Task: estimate the DFT-r2SCAN result for orthorhombic Ca3Mg4Ga4 (space group Immm).
Answer: optical dielectric constant (real part, 633 nm) 0.66 and imaginary permittivity ε″ at 633 nm 30

Q: What does DFT-r2SCAN give for tetragonal PtCuAu6 (space group P4/mmm)?
A: The optical dielectric constant (real part, 633 nm) is -8.7 and the imaginary permittivity ε″ at 633 nm is 11.